First-principles data

Q: What does DD-PBE0 on HSE06 geometries give for interstitial N in monoclinic ZrO2 [P21/c] (charge 0, spin 1/2, about C1 symmetry, nucleus: Zr with 7 O at 2.10 to 2.32 Å and 1 N at 2.20 Å, 2.2 Å from the atom with the most spin) (remark: this charge is never the stable one; the isotropic part is numerically unsure by about 3 MHz; the isotropic part lacks core polarization)?
A: The isotropic hyperfine parameter a for zirconium-91 is 5.18 MHz.